First-principles data

Task: estimate the PBEsol+U result for monoclinic CuAgNaF4 (space group Pc) ([010]–[001] shear strain: +4.5%) (remark: doubtful).
Answer: directionally averaged hole effective mass (harmonic mean) 5.629 mₑ

Q: What does GGA-PBEsol give for trigonal ordered W0.5Mo0.5Al5 (space group P312)?
A: The mean density of states in a window of roughly ±0.4 eV centred on EF is 0.182 states/eV per atom.